At the LDA+U level, a Mo_{Sn} center in rutile SnO2 (P42/mnm, tetragonal) (1/8 substitution) (remark: doubtful: the moment doesn't fit the electron count, so bands are partly filled on this k-mesh) shows a theoretical widest gap in the density of states around E_F of 1.016 eV and a theoretical electronic gap between occupied and empty levels of 0.000 eV. When SnO2 (P42/mnm) is measured, the band gap is 3.7 eV (n-type).
According to SevenNet-l3i5 (machine-learned potential), a Rh_{Mg} center in B4 MgSe (1/24 substitution) has a substitutional energy of 3.8 eV.
At the SCAN level, a neutral Rh vacancy in a sheet of RhGaSe3 (20-atom cell) (remark: doubtful: the cell, or its vacuum, may be too small for this result) shows a total spin magnetic moment of the cell of 1 μ_B and a largest local magnetic moment (spin contribution) of 0.245 μ_B.
At the HSE06 hybrid DFT level, a (110)-oriented CaLa4Zn5 surface (P4/mmm, tetragonal) (10.4 Å thick film) shows a WF of 3.0 eV.
At the HSE06 hybrid DFT level, a neutral Zn vacancy (4-fold site) in Sr2Pd2Zn3 (C2/m) (28-atom cell) shows an electronic DOS in a window of about ±0.4 eV centered on the Fermi energy of 0.379 states/eV per atom.
At the r²SCAN+rVV10 level, Rh substituting for Cd in cinnabar-type CdTe (P3121) (1 in 12) shows a substitutional energy of 1.6 eV.
At the PET-MAD-S 1.6 (machine-learned potential) level, a neutral V_{Al} center (site 6 of 6) in Al3N2As (P3m1, trigonal) (36-atom supercell, elemental reference states) shows a ΔE_f of 2.1 eV.
At the r2SCAN meta-GGA level, CdSbO3 (R3) shows a formation energy from the elements of -1.3 eV/atom.
At the DFT-LDA level, a neutral Ca vacancy (4-fold site) in Ca2Pb (Pnma) (24-atom cell, Pb-rich) (remark: doubtful: it includes the strain energy of another functional's geometry) shows a ΔE_f of 1.0 eV.
According to DFT-LDA, a (110)-oriented Sc2CoIn surface (P4/mmm, tetragonal) (8.9 Å thick film) (remark: doubtful: it includes the strain energy of another functional's geometry) has a surface energy of 1.6 J m-2.
According to r2SCAN meta-GGA, a (11-20)-oriented FrYO2 surface (P63/mmc, hexagonal) (5.3 Å thick film) has a theoretical lowest direct band-gap energy E_dir of 1.794 eV.
At the HSE06 hybrid DFT level, ordered Sn0.75Ge0.25Se (Pmn21, orthorhombic) shows a theoretical widest gap in the density of states around E_F of 0.888 eV and a theoretical electronic gap between occupied and empty levels of 0.888 eV.
According to rev-vdW-DF2, a neutral Si interstitial in Ge11SiC4 (Pm) (48-atom cell) has a theoretical electronic gap between occupied and empty levels of 0.000 eV.
According to HSE06 hybrid DFT, the (001) surface of GeSi5 (P2/c) (12.3 Å film, hydrogen-capped) has an ionization energy of 5.4 eV.
At the r2SCAN meta-GGA level, Ag6BiAsO8 (R3, rhombohedral) (remark: doubtful: two programs disagree under PBEsol) shows an average distance between As and its 4 nearest neighbours of 1.725 angstrom.
At the r2SCAN meta-GGA level, BiMoN3 (C2/c, monoclinic) shows a direction-averaged hole mass m_h (harmonic mean) of 0.515 mₑ and a median energy of optical excitations of 3.892 eV.
At the DFT (PBEsol) level, a (101)-oriented Cr5Al surface (P4/mmm, tetragonal) (8.2 Å thick film) (remark: doubtful) shows a surface energy of 3.2 J m-2.
At the GAM level, a (100) film of In8Al (~10 Å thick) shows a WF of 3.7 eV.
At the DFT (PBEsol) level, NaGeP (P63mc, hexagonal) (remark: without LO-TO splitting) shows a highest optical phonon frequency at Γ of 369 cm⁻¹.
At the r2SCAN meta-GGA level, a (110)-oriented CaPtZn3 surface (Cmcm, orthorhombic) (15.4 Å thick film) shows an electronic DOS in a window of about ±0.2 eV centered on the Fermi energy of 0.356 states/eV per atom.
According to DFT (PBEsol), a neutral Ag vacancy (4-fold site) in SrAg5Se4 (Immm) (30-atom cell) has an electronic DOS in a window of about ±0.4 eV centered on the Fermi energy of 0.428 states/eV per atom.
At the r²SCAN+SOC level, a neutral V_{Nb} center in HfTa4Nb2C7 (P-1, triclinic) (calculated in a cell of 28 atoms) shows an electronic DOS in a window of about ±0.4 eV centered on the Fermi energy of 0.242 states/eV per atom.
At the r²SCAN+D4 level, Cs2Zn2STe2 (C2/m, monoclinic) shows a mean atomic volume of 34 A^3/atom.
At the DFT (PBEsol) level, LaZrPd2Sb2 (P-3m1) shows a formation energy from the elements of -1.0 eV/atom.
According to r2SCAN meta-GGA, CeRh3B2 (P6/mmm, hexagonal) has an electronic DOS in a window of about ±0.4 eV centered on the Fermi energy of 0.571 states/eV per atom, a spin polarization P close to the Fermi level of 27.84 % and a largest local magnetic moment (spin contribution) of 0.911 μ_B. In experiments on it, the ordered moment is 0.56 μB (for Ce, polarized neutron diffraction).
At the r2SCAN meta-GGA level, a (11-20)-oriented LiSnBr3 surface (R3c, rhombohedral) (14.4 Å thick film) shows an electron affinity (EA) of 3.6 eV.
At the r2SCAN meta-GGA level, the (001) surface of Co2Pd3Ni4 (C2/m) (16.5 Å film) shows a theoretical energy gap of 0.0 eV.
According to DFT (PBEsol), a (100)-oriented Nb2Fe surface (I4/mcm, tetragonal) (6.0 Å thick film) has an electronic DOS in a window of about ±0.2 eV centered on the Fermi energy of 1.044 states/eV per atom, a spin polarization P close to the Fermi level of 2.80 % and a largest local magnetic moment (spin contribution) of 0.422 μ_B.
According to HISS, a (100)-oriented BaIn3Bi surface (I4mm, tetragonal) (9.8 Å thick film) has a theoretical energy gap of 0.0 eV.
At the HSE06 hybrid DFT level, a (11-20)-oriented B4PAs2Sb surface (R3m, rhombohedral) (6.8 Å thick film) shows an electron affinity (EA) of 4.5 eV.
According to DFT (PBEsol), a neutral V_{Te} center (next to 3 Hf) in a sheet of Hf2NbTe6 (calculated in a cell of 27 atoms) has an electronic DOS in a window of about ±0.4 eV centered on the Fermi energy of 0.466 states/eV per atom.
At the rVV10 level, a neutral Li_{i} center in PbGe2Br6 (R-3m, rhombohedral) (calculated in a cell of 36 atoms) (remark: doubtful) shows a total spin magnetic moment of the cell of 0.208 μ_B and a largest local magnetic moment (spin contribution) of 0.030 μ_B.